Simulation summary

Q: What does DFT-r2SCAN give for Ni3Cu in Pmm2?
A: The interband imaginary permittivity ε″ at 0.5 eV is 91, the interband imaginary permittivity ε″ at 0.75 eV is 46, the interband imaginary permittivity ε″ at 1 eV is 34, the interband imaginary permittivity ε″ at 1.25 eV is 31, the interband imaginary permittivity ε″ at 1.5 eV is 28 and the interband imaginary permittivity ε″ at 2 eV is 19.

Q: What does r2SCAN+rVV10 give for BaAg2SbSe4 in I222?
A: The mean Bader charge on silver atoms is 0.28 e, the mean Bader charge on barium atoms is 1.49 e, the mean Bader charge on antimony atoms is 1.03 e and the mean Bader charge on selenium atoms is -0.77 e.

Task: estimate the r2SCAN+rVV10 result for HgGe4Br8 in C2/m.
Answer: centre of gravity of the occupied Br 4p states with respect to the top of the valence band -2.86 eV

Q: What does DFT-r2SCAN give for TiCrAlC (titanium chromium aluminum carbide) in P63mc?
A: The carbon 2p occupation number per atom is 3.3 and the carbon 2p band centre (filled states only, Fermi level at zero) is -4.29 eV.

Q: What does r2SCAN+rVV10 give for cubic perovskite caesium calcium chloride?
A: The m_e* is 0.73 mₑ.

Q: What does DFT-r2SCAN give for Rb3CaMg2F9 in P-3m1?
A: The Ca-site V_zz is -0.68 ×10²¹ V/m², the η_Q(Ca) is 0.00, the size of the Ca NMR quadrupolar coupling C_Q is 0.673 MHz, the highest-frequency Ca NQR line is 0.144 MHz, the Mg-site V_zz is 0.081 ×10²¹ V/m² and the η_Q(Mg) is 0.00.

Q: What does DFT-r2SCAN give for Dy5Ni2Sb (dysprosium nickel antimonide) in I4/mcm?
A: The reflectance at 450 nm is 44 %, the reflectance at 550 nm is 51 %, the reflectance at 633 nm is 54 % and the reflectance at 650 nm is 54 %.

Task: estimate the r2SCAN+rVV10 result for C2H7N5O4 in P21/c.
Answer: carbon 2p occupation number per atom 2.1, centre of gravity of the occupied C 2p states with respect to the top of the valence band -5.17 eV, hydrogen 1s occupation number per atom 0.5, centre of gravity of the occupied H 1s states with respect to the top of the valence band -7.41 eV, oxygen 2p occupation number per atom 4.5 and centre of gravity of the occupied O 2p states with respect to the top of the valence band -3.07 eV